First-principles data

DD-PBE0 on HSE06 geometries gives the Au_Si defect in alpha-quartz silicon(IV) oxide (P3221) (charge -2, spin 1/2, about C1 symmetry, nucleus: O with 1 Si at 1.56 Å and 1 Au at 2.22 Å, 2.22 Å from the atom with the most spin) (remark: the sign means little, as η is near 1) an e²qQ/h for ¹⁷O of -3.95 MHz. r²SCAN ΔSCF predicts that an O atom (neighbours Ga at 1.83 Å (which has 4 O), In at 2.05 Å (5 O), In at 2.23 Å (6 O)) in amorphous InGaZnO4 (cooled at 3 K/ps) (defect-free, quenched sample 5) (remark: not checked against measurements; a learned potential made the glass) has an oxygen 1s core-level binding energy minus its mean value in the film without defects of -0.33 eV.